Calculated properties

| compound | system | functional | remark | result |
|---|---|---|---|---|
| RuO(CH2CHCHCH2) on the (0001) surface of ruthenium | - | RPBE//rev-vdW-DF2 | the same calculation in rev-vdW-DF2 missed its lab check | formation energy (reference phases: Ru(s), CH4(g), H2O(g), H2(g)) 5.32 eV |
| Mo(CH2CHCH2)(CO)2 on the (110) surface of molybdenum | - | rev-vdW-DF2 | this method missed its lab check | formation energy (reference phases: Mo(s), CH4(g), H2O(g), H2(g)) 3.26 eV |
| CH2OH adsorbed on Ir(111) with an F precoverage of 3.9 nm⁻² | 1.03 nm² cell | rev-vdW-DF2 | this method missed its lab check on clean surfaces | formation energy E_f with respect to gaseous CH4, H2O and H2 0.09 eV; change in adsorbate binding energy from the clean surface (positive = weakened, negative = strengthened) -0.66 eV |
| RhO(EtCp) adsorbed on Rh(211) | - | optB88-vdW//rev-vdW-DF2 | the same calculation in rev-vdW-DF2 missed its lab check; a bond is so stretched that an adsorbate may be little more than its pieces | formation energy (reference phases: Rh(s), CH4(g), H2O(g), H2(g)) 4.79 eV |
| F on O's site in amorphous InGaZnO4 | at an O site originally bonded to Ga at 1.86 Å, Zn at 1.97 Å, In at 2.21 Å, Fermi level at the conduction band minimum, against ½F2 and ½O2 | HISS | a learned potential made the glass; not checked against measurements; one site in one model | formation energy of the defect in the +1 charge state -0.40 eV |
| Ti(CH3NCH2)(N(CH3)2) adsorbed on Si-terminated TiSi(210) (axes b < c < a) | - | r²SCAN+rVV10//rev-vdW-DF2 | the same calculation in rev-vdW-DF2 missed its lab check | formation energy (reference phases: Ti(s), CH4(g), NH3(g), H2(g)) 2.03 eV |
| SiCl adsorbed on Si-terminated CoSi2(111) precovered with 10.8 O per nm² | 1.12 nm² cell | optB88-vdW//rev-vdW-DF2 | the same calculation in rev-vdW-DF2 missed its lab check on clean surfaces; the surface itself rearranges; the layer rearranges into a lower form than its reference; an adsorbed state may be short-lived; the layer has a lower arrangement that the search missed; may include a further rebuilding of the surface | formation energy E_f with respect to gaseous SiH4, HCl and H2 -1.14 eV; change in adsorbate binding energy from the clean surface (positive = weakened, negative = strengthened) 0.14 eV |